Ru(0001) (clean surface), N atom (bonded to N and O, and to Ru of the surface) of intact adsorbed N2O, adsorbed at a surface density of 0.99 × 10¹⁴ per cm² by PBEsol ΔSCF on r2SCAN+rVV10 geometries (remark: not checked against measurements; at best metastable, as a reacted form is lower) -> core-level N 1s binding-energy shift (relative to N bonded to N and O in gaseous N2O, after adding the adsorbate-free surface's work function) -7.93 eV